First-principles data

With r2SCAN meta-GGA, we obtain for orthorhombic MgAu5Zn2 (space group Fmm2) an E_form of -0.26 eV atom⁻¹.
Calculations on Cs2AcPaS4 (space group P2/m) with r2SCAN+rVV10 yield an E_form of -1.92 eV atom⁻¹.
With r2SCAN meta-GGA, we obtain for TlLuP2S6 (space group P21) an E_form of -0.89 eV atom⁻¹.
With r2SCAN+U, we obtain for cubic LiAc2MnO6 (space group Fm-3m) an E_form of -2.86 eV atom⁻¹.
With r2SCAN meta-GGA, we obtain for tetragonal ScPd5Te (space group P4/mmm) an E_form of -0.64 eV atom⁻¹.
Calculations on CuGe4Te5 (space group I4/mmm) with r2SCAN+rVV10 yield an E_form of 0.01 eV atom⁻¹.
Calculations on monoclinic MoO2(OH)2·H2O (space group Pc) with r2SCAN+rVV10 yield an E_form of -1.43 eV atom⁻¹. In experiments on H2MoO4(H2O) (yellow, P21/c), the formation enthalpy is -325 kcal/mol (298 K).
With r2SCAN meta-GGA, we obtain for tetragonal TaNb14Sb (space group P4/mmm) an E_form of -0.05 eV atom⁻¹.
Calculations on tetragonal SrY2Sn9 (space group P4/mmm) with r2SCAN meta-GGA yield an E_form of -0.40 eV atom⁻¹.
With r2SCAN+rVV10, we obtain for orthorhombic Sr2TlN (space group Cmcm) an E_form of -0.66 eV atom⁻¹.
Calculations on tetragonal LaZr2Rh2 (space group I4/mmm) with r2SCAN meta-GGA yield an E_form of -0.68 eV atom⁻¹.
With r2SCAN meta-GGA, we obtain for monoclinic Tl3Sc2SbS6 (space group C2/m) an E_form of -1.19 eV atom⁻¹.
With r2SCAN meta-GGA, we obtain for monoclinic NaCaPS4 (space group P2_1/m) an E_form of -1.24 eV atom⁻¹.
With r2SCAN meta-GGA, we obtain for orthorhombic LaZn3As3 (space group Pnma) an E_form of -0.72 eV atom⁻¹.
Calculations on triclinic C12H10O4 (space group P-1) with r2SCAN+rVV10 yield an E_form of -0.32 eV atom⁻¹.
With r2SCAN meta-GGA, we obtain for tetragonal Li2PbMgO4 (space group I-4m2) an E_form of -1.92 eV atom⁻¹.